First-principles data

1. O4VW (Pbcn): HSE cell volume per atom 10.7 A^3/atom
2. RbPb2F5 (Immm): r2SCAN+rVV10 ΔE_f -2.64 eV atom⁻¹
3. AsNaZn (P4/nmm): HSE calculated minimum direct band gap 1.28 eV
4. O5Sc2Ti (Cmcm): G0W0 with the Bethe-Salpeter equation (from r2SCAN) (remark: estimated for the indirect exciton, with the direct one at 4.43 eV) calculated optical band gap (G0W0-BSE) 4.34 eV